DFT results

At the r2SCAN level, K2BaTa3O9 [P-3m1] shows an a-axis length of 5.692 Å and a lattice constant c of 6.978 Å. According to mBJ, Li6CoO4 [P42/nmc] has a highest spin moment of any atom of 2.716 Bohr magnetons. According to PBEsol, TiCo5(100) [Cmmm] (3.5 Å film) (remark: doubtful) has a γ_surf of 2.8 J/m^2. At the HSE06 level, the (110) surface of TiV4Pt5 [P4/mmm] (7.6 Å film) (remark: doubtful: it includes the strain energy of another functional's geometry) shows a γ_surf of 2.8 J/m^2. According to PBEsol, a substitutional Cr impurity at the Ag site in silver(III) oxide (Ag2O3) [Fdd2] (1 in 12) (remark: doubtful: the cell isn't fully relaxed) has a calculated occupied-unoccupied gap of 0.000 eV. At the LDA level, a neutral vacancy on the N sublattice (next to 4 In and 2 Sc) in ScInN2 [C2/c] (32-atom cell, from the pure elements) (remark: doubtful: it includes the strain energy of another functional's geometry) shows a formation energy of 2.6 eV. According to HISS, the (100) surface of SnGeSSe [Pmmn] (8.0 Å film) has a calculated E_gap of 1.4 eV. According to OFR2, CsK3V4N8 [P-4m2] has a calculated E_gap of 0.6 eV. Experimentally, Zn2SiO4 (willemite, R-3) has a band gap of 5.4 eV. According to r2SCAN50, zinc silicate-V [Imma] has a calculated largest energy gap near the Fermi level of 7.844 eV and a calculated occupied-unoccupied gap of 7.844 eV. At the PBEsol level, Sn2Ge3Se2Te3 [R3m] shows a stiffness matrix element C33 of 54.58 GPa, a stiffness matrix element C44 of 13.92 GPa, a Voigt-Reuss-Hill Poisson ratio ν_VRH of 0.323, a longitudinal acoustic velocity (polycrystalline average) of 3.276 km s⁻¹, a transverse sound velocity v_t of the polycrystalline aggregate of 1.675 km s⁻¹ and an elastic Debye temperature θ_D of 188.0 K. According to WC, a neutral interstitial H atom in YSc2S3 [P-3m1] (24-atom cell) has a DOS within ~0.4 eV of E_F of 0.478 states/eV per atom. According to HSE06, hafnium (Hf) [Im-3m] has a DOS within ~0.4 eV of E_F of 1.652 states/eV per atom, a stiffness matrix element C11 of 13.04 GPa, a stiffness matrix element C12 of 135.4 GPa and a stiffness matrix element C44 of 54.19 GPa. At the PBEsol level, Ba2RuO2Se2 [C2/m] shows a G_H of 28.42 GPa, a Young's modulus E in the Hill approximation of 73.14 GPa, a highest spin moment of any atom of 1.120 Bohr magnetons and a Voigt-Reuss-Hill Poisson ratio ν_VRH of 0.287. According to rVV10, a free-standing 2D crystal of Bi2SSe2 [R3m] (1 layer) has an orientationally averaged effective hole mass (harmonic average) of 1.154 mₑ. According to HISS, a substitutional vanadium impurity at the Ti site (site 4 of 4) in Magnéli phase tetratitanium heptoxide (1 in 16) has a total magnetic moment per cell of 9 Bohr magnetons and a highest spin moment of any atom of 1.693 Bohr magnetons. At the PET-OMat-S (machine-learned potential) level, a neutral vacancy on the Zr sublattice in ZrAg2In [Fm-3m] (32-atom cell, from the pure elements) shows a formation energy of 0.5 eV. According to PBEsol, the (100) surface of CsK2CdF5 [Immm] (8.7 Å film) has a CBM depth below vacuum of 1.6 eV. According to PET-OMAD-S (machine-learned potential), BaLa3 [R-3m] has a V/N of 38 A^3/atom. According to HSE06, a substitutional Mn impurity at the Cu site (site 2 of 2) in Y2Cu2Te [P-6m2] (5.56% Mn) (remark: doubtful) has a total magnetic moment per cell of 6.892 Bohr magnetons. At the MACE-MPA-0 (machine-learned potential) level, a neutral Zr-on-Hf antisite defect (site 2 of 3) in Hf3ZrC2Sn2 [P3m1] (32-atom cell, from the pure elements) shows a formation energy of 0.0 eV. At the HSE06 level, Mg substituting for Cd in Ag2CdSiS4 [Pmn21] (1 in 4) shows an a-axis length of 7.670 Å, a b lattice parameter of 7.071 Å, a lattice constant c of 6.593 Å, a mean distance between the dopant and its 4 nearest neighbours of 2.481 Å and a ΔV/V (per-atom volumes) of -0.743 %. According to HSE06, CaNiCN(100) [P4/nmm] (8.6 Å film) has an electron work function of 2.6 eV. According to r2SCAN+SOC, Ta substituting for Zr in ZrV2Ga4 [I4/mmm] (1 in 4) has a DOS within ~0.4 eV of E_F of 0.458 states/eV per atom. According to r2SCAN+SOC, a substitutional Hf impurity at the Sc site (site 1 of 2) in CaSc4Se5 [C2/m] (1 in 12) (remark: doubtful: it includes the strain energy of another functional's geometry) has a substitution energy E_sub of 1.9 eV. At the LDA level, a substitutional Rb impurity at the K site in KCdCO3F [P-6c2] (1 in 6) (remark: doubtful: it includes the strain energy of another functional's geometry) shows a substitution energy E_sub of 0.0 eV. At the r2SCAN+SOC level, the (110) surface of InAu2Sb [P4/mmm] (11.2 Å film) shows a DOS within ~0.2 eV of E_F of 0.379 states/eV per atom. According to r2SCAN, P substituting for S (site 3 of 3) in CdZn3S3Te [Cm] (1 in 12) (remark: doubtful) has a total magnetic moment per cell of 0.126 Bohr magnetons and a highest spin moment of any atom of 0.071 Bohr magnetons. At the PBEsol level, SrHN [I4mm] shows a bulk elastic modulus of 62 GPa. According to PBEsol, Rb2K2LiAgAs2 [P-1] has an enthalpy of formation of -0.4 eV atom⁻¹. According to AM05, SrPtZn(11-20) [P63/mmc] (4.3 Å film) has a γ_surf of 1.2 J/m^2. At the HSE06 level, YScInN3 [P4/nmm] shows a calculated E_gap of 1.7 eV. According to PBEsol, the neutral Zn self-interstitial in Ba2CaCu2ZnO6 [P4/mmm] (48-atom cell, from the pure elements) (remark: doubtful: the cell, or its vacuum, may be too small for this result) has a formation energy of 0.5 eV.